DFT results

formula	system	theory	remark	result
CCCHCHO adsorbed on the Cu(111) surface	-	rev-vdW-DF2	-	adsorbate net charge from Bader charge analysis -1.00 e; work function change upon adsorption at one adsorbate per 0.9 nm² -0.57 eV; highest adsorbate normal-mode frequency (harmonic approximation) 3075 cm⁻¹
CCHCHCO adsorbed on the Ir(211) surface	-	rev-vdW-DF2	-	adsorbate net charge from Bader charge analysis -0.61 e; work function change upon adsorption at one adsorbate per 1.09 nm² -0.47 eV; highest adsorbate normal-mode frequency (harmonic approximation) 3100 cm⁻¹
HCO adsorbed on the Ru(0001) surface	-	rev-vdW-DF2	some starts fell apart, so it may be short-lived	adsorbate net charge from Bader charge analysis -0.59 e; work function change upon adsorption at one adsorbate per 1.02 nm² -0.16 eV; highest adsorbate normal-mode frequency (harmonic approximation) 2925 cm⁻¹
AlMe2(OiPr) adsorbed on fluorinated monoclinic HfO2(001), with 7.6 bridging F per nm²	adsorbed without dissociation, 0.95/nm²	r2SCAN+rVV10	one of several forms of this termination; the surface is metastable, as it has a lower form	Q_Bader(adsorbate), net 0.16 e; ΔE_vac on adsorption -0.09 eV
Fe(acac)3 adsorbed on α-cristobalite SiO2(101) with 4.9 single silanols per nm²	adsorbed without dissociation, 0.61/nm²	r2SCAN+rVV10	-	Q_Bader(adsorbate), net 0.08 e; ΔE_vac on adsorption -0.85 eV; absolute Hirshfeld spin moment of the adsorbate 5.01 μB
Si₂H₆ on NH-terminated TiN(111), with 1 ML NH in the next-layer N sites	adsorbed without dissociation, 1.08/nm²	r2SCAN+rVV10	an idealized termination; some Bader basins are ill defined	Q_Bader(adsorbate), net 0.00 e
Mo(C₆H₆)₂ on the (110) surface of molybdenum precovered with 4.6 oxygen atoms per nm²	lateral cell area: 1.75 nm²	rev-vdW-DF2	-	adsorbate net charge from Bader charge analysis -0.55 e; ΔΦ_ads -1.00 eV; highest adsorbate normal-mode frequency (harmonic approximation) 3100 cm⁻¹
AlCl₃/Ge(100) adsorption system, bare p(2×2) substrate with buckled dimers	adsorbed without dissociation, 0.78/nm²	r2SCAN+rVV10	-	Q_Bader(adsorbate), net -0.03 e; ΔE_vac on adsorption 0.69 eV
SiH2Cl2 adsorbed on AlN(0001), with NH2 on three in four of the top Al atoms and NH3 on the rest	coverage 1.00 per nm², intact	r2SCAN+rVV10	the slab has an unscreened polarization field	Q_Bader(adsorbate), net -0.01 e; ΔE_vac on adsorption -0.03 eV
AlBrCl on Al-terminated γ-TiAl(110)	-	rev-vdW-DF2	-	adsorbate net charge from Bader charge analysis -0.79 e; work function change upon adsorption at one adsorbate per 1.37 nm² 0.31 eV; highest adsorbate normal-mode frequency (harmonic approximation) 386 cm⁻¹
GaMe3 adsorbed on a free monolayer of MoS2, with one top S in 16 missing	adsorbed without dissociation, 0.72/nm²	r2SCAN+rVV10	-	Q_Bader(adsorbate), net -0.02 e; ΔE_vac on adsorption 0.10 eV
O2 adsorbed on Rh(111) precovered with 6.0 O per nm²	1.01 nm² cell	rev-vdW-DF2	-	adsorbate net charge from Bader charge analysis -0.61 e; ΔΦ_ads 0.19 eV; highest adsorbate normal-mode frequency (harmonic approximation) 791 cm⁻¹
NH3 adsorbed on hydroxylated β-Ga2O3(010), with 5.8 terminal OH and 5.8 bridging OH per nm²	coverage 0.73 per nm², intact	r2SCAN+rVV10	-	Q_Bader(adsorbate), net 0.12 e; ΔE_vac on adsorption -0.39 eV
CNH on Al/Ni-terminated NiAl(110) with 6.4 preadsorbed CN per nm²	lateral cell area: 0.94 nm²	rev-vdW-DF2	the layer rearranges into a higher form than its reference, and a lower one may exist	adsorbate net charge from Bader charge analysis -0.08 e; ΔΦ_ads -0.26 eV; highest adsorbate normal-mode frequency (harmonic approximation) 3489 cm⁻¹
SiH₂Cl adspecies on the Si termination of TaSi₂(10-12)	-	rev-vdW-DF2	-	adsorbate net charge from Bader charge analysis -0.60 e; work function change upon adsorption at one adsorbate per 1.53 nm² 0.10 eV; highest adsorbate normal-mode frequency (harmonic approximation) 1543 cm⁻¹
Ti(OiPr)4 adsorbed on a free sheet of graphene	coverage 0.68 per nm², intact	r2SCAN+rVV10	-	Q_Bader(adsorbate), net -0.01 e; change in work function on adsorption (ΔΦ) -0.52 eV